Computed values

When Y₃SbS₂ [Immm, no. 71] is calculated with MACE-MPA-0 (machine-learned potential), the bulk modulus B0 is 74 GPa.
We ran EAM (force field) on Co4PtNi [P6/mmm] and found that its bulk modulus B0 is 207 GPa.
When MgZn3S3Te [Amm2] is calculated with PET-MAD-S 1.6 (machine-learned potential), the bulk modulus B0 is 62 GPa.
When Li₂CdSiSe₄ [I-4, no. 82] is calculated with PBEsol, the bulk modulus B0 is 36 GPa.
We ran HSE06 on MgScCuSn [F-43m] and found that its bulk modulus B0 is 70 GPa.
We ran PBEsol on K₂SnCd₂Te₄ [C2/m, no. 12] and found that its bulk modulus B0 is 21 GPa.
When Mg₂NiN₂ [Fmmm, no. 69] is calculated with SevenNet-l3i5 (machine-learned potential), the bulk modulus B0 is 102 GPa.
When SrPtGa₂ [R-3m, no. 166] is calculated with PBEsol, the bulk modulus B0 is 69 GPa.
We ran MACE-MPA-0 (machine-learned potential) on BaOsAsO₆ [P312, no. 149] (remark: not the ground state) and found that its bulk modulus B0 is 86 GPa.
When Ca2AuPd [P4/mmm] is calculated with PBEsol, the bulk modulus B0 is 60 GPa.
We ran PBEsol on CaLaZnIn [F-43m, no. 216] and found that its bulk modulus B0 is 47 GPa.
When Na₂Pd₃ [Immm, no. 71] is calculated with MACE-MPA-0 (machine-learned potential), the bulk modulus B0 is 44 GPa.